hexagonal ZrWN2 in P-6, #174, ε_biax = -2% in the (0001) plane
functional: DFT (r2SCAN)
strain normal to the (0001) plane: 1.147 %

cubic KCl2 in Fm-3m, #225
functional: r2SCAN+D3(BJ)
density: 1.978 g/cm³
mean distance to the nearest neighbour: 3.107 Å
lattice constant a: 7.175 Å
shortest distance from K to another atom: 3.107 Å